DFT results

At the hybrid DFT (HSE06) level, As8CaGa4Sr5 in C2 shows an average distance between Ca and its 4 nearest neighbours of 3.011 angstrom and an average distance between Sr and its 4 nearest neighbours of 3.145 angstrom.